Pd2Si [P-62m], Pt migration by the interstitial mechanism
functional: DFT (r2SCAN)
Q_Bader(Pt), lowest-energy state: -1.18 e
magnetic moment of Pt in the lowest-energy state: 0 Bohr magnetons
ground-state relaxation volume: 19.0 Å³
shortest Pt–Si interatomic distance in the most stable configuration: 2.36 Å
shortest Pt–Pd interatomic distance in the most stable configuration: 2.73 Å

an extra Pt atom in amorphous InGaZnO4, charge +2, mean over cells
functional: DFT (r2SCAN)
remark: a learned potential made the glass
Bader charge of platinum (Pt) at the beginning of the diffusion hop: 0.81 e
M_tot (initial state of migration): 0.0 Bohr magnetons
nearest-neighbor distance of Pt in the initial state of migration: 2.01 Å
elastic strain energy of the glass network at the start of migration: 2.80 eV

titanium silicon carbide (Ti3SiC2) [P63/mmc], vacancy-assisted platinum migration, substituting for Si, as a complex with a vacant Si site
functional: DFT (r2SCAN)
net Bader charge of the Pt atom in the transition state: -1.81 e
μ(Pt) at the transition state: 0 Bohr magnetons
V_rel (saddle point): 7.1 Å³
closest Pt-Si contact in the saddle-point configuration: 2.46 Å
closest Pt-Ti contact in the saddle-point configuration: 2.63 Å

bare β-Si3N4(0001), Pt atom (bonded to 5 C, and to N of the surface) of intact adsorbed Pt(MeCp)Me3, coverage 0.67 per nm²
functional: r²SCAN on r²SCAN+rVV10 geometries
remark: the surface is metastable, as it has a lower form; partly dissociated, with a bond stretched by over 18%; at best metastable, as a reacted form is lower
Pt Bader charge (ground state): 0.59 e
final-state partial charge on Pt from Bader analysis, including the charge of the core hole: 0.55 e
extra electrons in the adsorbate's Bader volumes with the core hole relative to the ground state (overestimate of charge transfer): 0.31

RhAl [Pm-3m], Pt migration by the vacancy mechanism, on Al's site, paired with a vacancy of Al
functional: DFT (r2SCAN)
Q_Bader(Pt), lowest-energy state: -0.79 e
magnetic moment of Pt in the lowest-energy state: 0 Bohr magnetons
ground-state relaxation volume: -1.8 Å³
shortest Pt–Rh interatomic distance in the most stable configuration: 2.66 Å
shortest Pt–Al interatomic distance in the most stable configuration: 2.90 Å

N2 Ta1 Ti1 [I41/amd], added Pt atom, ordered alloy, occupying one N site after displacing its N atom
functional: DFT (r2SCAN)
Bader charge on Pt: -1.47 e
Pt magnetic moment: 0 Bohr magnetons
relaxation volume: 29.1 Å³
shortest Pt-Ti interatomic distance: 2.38 Å
shortest Pt-Ta interatomic distance: 2.45 Å
shortest Pt-N interatomic distance: 2.72 Å